Computed values

DFT-PBE predicts that ordered Cd0.25Mg0.5Zn0.25O in Amm2 (remark: doubtful: it includes the strain energy of another functional's geometry) has a mixing energy relative to CdZn3O4 and CdMg3O4 in the Amm2 structure of -0.383 meV per atom.